DFT results

Crystal; Symmetry; Case; Theory; Remark; Result
HgCdSSe; R3m; -1.5% uniaxial strain parallel to [0001]; DFT (r2SCAN); -; lowest optical phonon frequency at Γ (imaginary shown as negative) 24.24 cm^-1
TaLuO₄; R3̄m; -; DFT (r2SCAN); without LO-TO splitting; maximum zone-center phonon frequency (no LO-TO splitting) 720 cm^-1
Zn₅MgO₆; C222; +1.5% uniaxial strain parallel to [001]; DFT-PBEsol; -; conduction-band effective mass 0.17 m₀
Sb₂B₃N₅; R3m; under 5 GPa pressure; DFT-PBEsol; -; ΔV/V -2.634 %